Simulation summary

crystal & symmetry & method & remark & result & observed \\
\hline
zinc-blende HgSe & F$\bar{4}$3m & PBE0 & - & computed smallest direct gap 0.660 eV & band gap 0.0 eV (zero-gap material) \\
monoclinic Ge$_5$Si$_2$C$_3$ & Cm & LAK & doubtful: it includes the strain energy of another functional's geometry & formation energy 0.80 eV per atom & - \\